We ran harmonic transition-state theory on optB88-vdW//rev-vdW-DF2 on the dissociation of adsorbed AlF$_{3}$ into adsorbed AlF$_{2}$ and F on the Al/Ru-terminated RuAl(110) surface (remark: the same calculation in rev-vdW-DF2 missed its lab check on barriers) and found that its log10(k$_{f}$/s⁻¹) at 200 °C is 6.9, its log10(k$_{f}$/s⁻¹) at 300 °C is 8.0, its log10(k$_{f}$/s⁻¹) at 400 °C is 8.8, its log10 of the reverse rate constant in s⁻¹ at 300 °C, per site at unit coverages is 11.1 and its log10 of the probability of reaction per surface impingement from the gas at 300 °C is 0.0.